{"formula": "Mn2CoPd9 intermetallic", "sg": "P4/mmm, no. 123", "xc": "PET-OMat-S (machine-learned potential)", "bulk modulus K [GPa]": 145}
{"formula": "Zn5Ir6Al intermetallic", "sg": "Immm, no. 71", "case": "uniaxially strained by -2% along [100]", "xc": "HSE06", "cell volume per atom [A^3/atom]": 13.4}
{"formula": "Ta4Al2CN", "sg": "P-31m, no. 162", "xc": "r²SCAN", "formation energy per atom [eV atom⁻¹]": -0.67}
{"formula": "CaPt3B (calcium platinum boride)", "sg": "P4mm, no. 99", "xc": "r²SCAN", "a-axis lattice constant [Å]": 3.987, "unit-cell edge length c [Å]": 4.940, "calculated density [g/cm³]": 13.45, "avg. NN distance rNN [Å]": 2.265}